Computed values

the gas-phase abstraction SiH2I2 + NH2 → SiHI2 + NH3
functional: PBE0-D3(BJ)//ωB97X-D3(BJ)
reaction enthalpy at 298 K: -90.6 kJ/mol

gas-phase dissociative electron attachment e⁻ + ZnCpMe → ZnCp⁻ + CH3
functional: CCSD(T)//ωB97X-D3(BJ)
remark: not checked against measurements
thermochemical threshold energy at 0 K: 1.40 eV

reactant complex of the gas-phase oxidative addition Ru(cymene) + CH3OH → RuH(cymene)(CH3O), triplet; cymene: p-cymene
functional: PW6B95-D3(BJ)//ωB97X-D3(BJ) (ωB97X-V for some structures)
remark: not checked against measurements
enthalpy at 298 K relative to the separated reactants: -55.5 kJ/mol

amorphous In-Ga-Zn-O (In:Ga:Zn = 10:1:1), In atom (neighbours O at 2.09, 2.11, 2.19, 2.25, 2.26 and 2.37 Å; nearest metal Zn at 3.05 Å; 3.0 Å from the defect) at interstitial H (charge +1; as a hydroxyl; nearest metals Zn at 2.5 Å, In at 2.8 Å, In at 2.9 Å, In at 2.9 Å and In at 3.0 Å)
functional: r2SCAN meta-GGA
remark: not checked against measurements; a learned potential made the glass; without the cell's charged background, about 0.2 eV higher per unit of positive charge; with the core hole its sign may differ
initial-state In 1s binding-energy shift (relative to its element's mean in the defect-free film): -0.10 eV
initial-state In 1s binding-energy shift (relative to the same atom without the defect): 0.33 eV

ZnGaInO4 (space group P2/m), N_O–H_i center, ordered cation arrangement, at the O site with 2 Ga and 2 Zn nearest neighbours, mean distance 2.03 Å, net magnetization 1 μB in charge state +1 and 0 μB in charge state 0, metastable structure in charge state +1
functional: DD-r²SCAN
remark: one charge is never the lowest (negative U); the pair isn't bound at some charges; the carrier changes its orbital on the way; such barriers missed their lab check, and real ones can be far lower
classical capture barrier from the configuration-coordinate curves (electron capture at charge +1): 0.56 eV
Marcus capture barrier (electron capture at charge +1): 0.54 eV
Marcus capture barrier (hole capture at charge 0): 0.02 eV

bare Au(111) surface, ordered monolayer of the amine C18H39N (R-NH2 → RNH2*, R = octadecyl), 4.58 molecules per square nanometre, with 1 in the computational cell
functional: r²SCAN+rVV10 on rev-vdW-DF2 geometries
remark: this kind of calculation missed its lab check; such changes were mostly too negative; without the herringbone reconstruction
change in work function on coating: -2.62 eV

hexagonal La2O3 (space group P-3m1), Ge on La's site next to a vacancy of O, charge +1, on the O site with 4 La at 2.37 to 2.45 Å
functional: r2SCAN meta-GGA
Bader charge of O (one atom 3.6 Å from the defect's centre): -1.44 e
Bader charge of La (one atom 3.8 Å from the defect's centre): 2.11 e
Bader charge of La (mean over 4 atoms 4.0 Å from the defect's centre): 2.10 e
Bader charge of O (one atom 4.4 Å from the defect's centre): -1.41 e
Bader charge of La (one atom 5.4 Å from the defect's centre): 2.10 e
Bader charge of La (one atom 5.5 Å from the defect's centre): 2.09 e

α-cristobalite SiO2(101) surface with 4.9 single silanol groups/nm², reaction O-SiMe2(OMe)* + H2O → O-SiMe2(OH)* + MeOH (co-reactant's ligand exchange; following O-H* + SiMe2(OMe)2 → O-SiMe2(OMe)* + MeOH; the grafted Si is bonded to one O of the surface), 1.63 nm² supercell
functional: r²SCAN+rVV10
lower bound on the transition state's imaginary frequency: 280 cm-1

clean Ru(0001) surface, band of the bend of CH bonded to two C and Co (mixed with the C-C stretch of CH bonded to two C and Co; the 3rd highest in wavenumber of 6 such; 2 modes per cell) at the reacting site after the step CoCp(CO)2 → Co(C5H5)(CO)* + CO*, cell area 1.0 nm²
functional: r²SCAN+rVV10
remark: such values missed their lab check in r2SCAN+rVV10; the product may have lower forms
harmonic wavenumber of the band's lowest mode: 1063 cm-1
harmonic wavenumber of the band's highest mode: 1070 cm-1

Na atom dissolved interstitially in amorphous GeS2, charge q = +1, average of all cells
functional: PBEsol on r²SCAN geometries
remark: not checked against measurements; a learned potential made the glass; the guest binds to a flaw of the glass in some cells
barrier to migrate 10 Å from its lowest site: 0.39 eV

β-Si3N4 (space group P63/m), Mg_Si–Ti_Si center, charge -1, C1 symmetry, atom: the defect's Mg, with 4 N as neighbours
functional: r2SCAN meta-GGA
on-site force constant (stiffest axis, with all other atoms held): 22.1 eV/Å²
on-site force constant (middle axis, with all other atoms held): 18.2 eV/Å²
on-site force constant (softest axis, with all other atoms held): 12.6 eV/Å²

TaSi2 (space group P6222), O_i diffusion, along [001], the slowest diffusion direction
functional: r²SCAN+rVV10 + harmonic transition-state theory on rescaled r²SCAN geometries and vibrations
remark: not checked against measurements; reaching this path from the most stable site may cost more
log10 of the diffusivity in m²/s (100 °C): -16.0
log10 of the diffusivity in m²/s (400 °C): -11.9
log10 of the diffusivity in m²/s (800 °C): -9.9
activation energy of diffusion (Arrhenius slope at 400 °C): 0.69 eV
log10 of the diffusion prefactor D0 in m²/s (400 °C): -6.7